Computed values

At the r2SCAN meta-GGA level, NbP (space group P63/mmc) (started as NiAs type) (remark: doubtful: it includes the strain energy of another functional's geometry) shows a relative energy vs. the I41md polymorph of 70.15 meV atom⁻¹.